Calculated properties

Q: What does r2SCAN give for Bi substituting for Zn (site 1 of 5) in MgZn5SeTe5 (space group P1) (1 in 10)?
A: The substitutional energy is 2.39 eV.

Q: What does HSE06 give for orthorhombic Ag₃Au₄ (space group Immm)?
A: The theoretical bandgap is 0.00 eV.

Task: estimate the HSE06 result for a Ti-on-Si substitution (4-fold site) in hexagonal BaO₉Si₄ (space group P6̄c2) (1 out of 8).
Answer: substitutional energy -0.33 eV

Task: estimate the LDA result for alpha-vanadium pentoxide (100) (thickness t = 3.5 Å).
Answer: E_vac − E_VBM 7.89 eV

Q: What does PBEsol+DMFT give for the (110) surface of WMn2Ga (space group P4/mmm) (4.2 Å film)?
A: The maximum PM-phase persistent d-shell moment is 1.573 μB, the largest equal-time local magnetic moment of any d shell is 2.498 μB and the quasi-particle mass in units of the bare band mass is 2.864.

Q: What does r2SCAN give for a neutral Cr vacancy in Ti4CrPd3 (space group P4/mmm) (32-atom cell)?
A: The average nearest-neighbor outward relaxation at the defect site is -0.044 Å and the largest displacement magnitude among host-lattice atoms is 0.189 Å.

Task: estimate the LAK result for monoclinic AsAuSn (space group C2) (remark: doubtful: it includes the strain energy of another functional's geometry).
Answer: E_form -0.09 eV per atom

Q: What does MS-B86bl give for orthorhombic AgAl₄Co₂Cu (space group C222)?
A: The E_form is -0.32 eV per atom.

Q: What does HSE06 give for the (11-20) surface of PtCoGe (space group P3m1) (6.1 Å film)?
A: The density of states N(E) averaged over approximately E_F ± 0.2 eV is 0.350 states/eV per atom, the spin polarisation near the Fermi level is -13.26 % and the max. atomic spin moment m_s is 2.153 μB.

Q: What does PBEsol give for Al substituting for Fe in Cs4FeO3 (space group P-1) (1 in 4) (remark: doubtful: the moment doesn't fit the electron count, so bands are partly filled on this k-mesh)?
A: The M_tot per cell is 12 μB and the max. atomic spin moment m_s is 3.021 μB.

Q: What does r2SCAN+SOC give for tetragonal InMg₂Rh₃ (110) (space group P4/mmm) (thickness t = 4.4 Å)?
A: The surface energy per unit area is 1.60 J m⁻².

Q: What does PBEsol give for the (001) surface of PtAu5Cu6 (space group Immm) (17.7 Å film)?
A: The surface energy per unit area is 1.50 J m⁻².

Task: estimate the r2SCAN result for a K-on-Ca substitution in monoclinic monocalcium aluminate (space group P2₁/m) (1 out of 4) (remark: doubtful: the moment doesn't fit the electron count, so bands are partly filled on this k-mesh).
Answer: M_tot per cell 0.875 μB and max. atomic spin moment m_s 0.101 μB

Task: estimate the HSE06 result for a neutral La-site vacancy in trigonal AgIn₃La₃Rh₂ (space group P31m) (supercell of 27 atoms).
Answer: density of states N(E) averaged over approximately E_F ± 0.4 eV 0.520 states/eV per atom

Task: estimate the HSE06 result for tetragonal Sn₂Ta (101) (space group I4/mcm) (thickness t = 10.8 Å).
Answer: theoretical bandgap 0.00 eV

Task: estimate the HSEsol result for monoclinic Cu₄Sc₃Si₄ (space group C2/m).
Answer: density of states N(E) averaged over approximately E_F ± 0.4 eV 0.177 states/eV per atom